Crystal	Symmetry	Functional	Remark	ω<sub>max</sub>(Γ) [cm^-1]
GaScO<sub>3</sub>	C2/m, monoclinic	PBEsol	without LO-TO splitting	721
Ga<sub>4</sub>InAs<sub>3</sub>Sb<sub>2</sub>	Imm2, orthorhombic	PBE	without LO-TO splitting	242
SnGe<sub>4</sub>Te<sub>5</sub>	Cm, monoclinic	SevenNet-l3i5 (machine-learned potential)	without LO-TO splitting	174
YLa	P-6m2, hexagonal	SevenNet-l3i5 (machine-learned potential)	without LO-TO splitting	82
Ti<sub>2</sub>ZrHf<sub>3</sub>N<sub>6</sub>	C2/m, monoclinic	SevenNet-0 (machine-learned potential)	without LO-TO splitting	489
SnSi3C2Ge2	P3m1	PBE	without LO-TO splitting	715
GaInS<sub>2</sub>	R3m, rhombohedral	PBE+D3(BJ)	without LO-TO splitting	322
InLa<sub>6</sub>Mg	Cm, monoclinic	PET-OMAD-S (machine-learned potential)	without LO-TO splitting	180
CaSrH<sub>4</sub>	Pmc2<sub>1</sub>, orthorhombic	PBEsol	without LO-TO splitting	1103
Cu<sub>4</sub>OS	P-43m, cubic	PBE+U	without LO-TO splitting	554
PdCrSb2	P-3m1	SevenNet-0 (machine-learned potential)	without LO-TO splitting	169
Zn<sub>2</sub>CuMn	P4/mmm, tetragonal	PBE	without LO-TO splitting	236
Pb<sub>6</sub>SSe<sub>5</sub>	C2/m, monoclinic	PBE	without LO-TO splitting	159
HfTiN	Pmn21	MACE-MPA-0 (machine-learned potential)	without LO-TO splitting	498
Zn<sub>3</sub>Cd<sub>2</sub>S<sub>3</sub>Se<sub>2</sub>	R3m, rhombohedral	Stillinger-Weber (force field)	without LO-TO splitting	431
VTiGe<sub>2</sub>Si<sub>2</sub>	F222, orthorhombic	PET-MAD-S 1.6 (machine-learned potential)	without LO-TO splitting	370
Zn<sub>2</sub>Cd<sub>2</sub>SeTe<sub>3</sub>	R3m, rhombohedral	SevenNet-l3i5 (machine-learned potential)	without LO-TO splitting	178
NiPtSi	I-4m2, tetragonal	PBE	without LO-TO splitting	355
CoNiAl2	Cmcm	EAM (force field)	without LO-TO splitting	394
Ru2GeSi	P21	PBE	without LO-TO splitting	413
Cd3Zn2S3Se2	R3m	PET-MAD-S 1.6+D3(BJ) (machine-learned potential)	without LO-TO splitting	333
NiCo<sub>3</sub>	P4/mmm, tetragonal	MACE-MPA-0 (machine-learned potential)	without LO-TO splitting	236
Al<sub>4</sub>As<sub>3</sub>F<sub>3</sub>	Cm, monoclinic	PBE	without LO-TO splitting	638
TiWO<sub>4</sub>	Pmn2<sub>1</sub>, orthorhombic	PBEsol	without LO-TO splitting	735
In<sub>3</sub>P<sub>2</sub>As	I4/mmm, tetragonal	PBEsol	without LO-TO splitting	244
MgSnAs2	R3m	PBEsol	without LO-TO splitting	324
Ta<sub>2</sub>AsP	Imm2, orthorhombic	SevenNet-l3i5 (machine-learned potential)	without LO-TO splitting	338
MoZrSi	Fmmm, orthorhombic	PET-OMat-S (machine-learned potential)	without LO-TO splitting	420
Ta<sub>3</sub>Hf<sub>2</sub>C<sub>5</sub>	I4/mmm, tetragonal	MACE-MPA-0 (machine-learned potential)	without LO-TO splitting	618
CuNiCo	Imm2, orthorhombic	EAM (force field)	without LO-TO splitting	266
Ga2Al2SiO8	C2/m	PBE	without LO-TO splitting	842
Cd<sub>2</sub>AsCl	P3m1, trigonal	PBEsol	without LO-TO splitting	214